strained cells' stresses (r²SCAN+rVV10) gives MgIBr (R3m) a longitudinal elastic constant supplied to AMSET of 35 GPa.
strained cells' stresses (r²SCAN+rVV10) gives PdGeS3 (Pmma) (temperature: 300, carriers: holes, doping: 19) a longitudinal elastic constant supplied to AMSET of 54 GPa.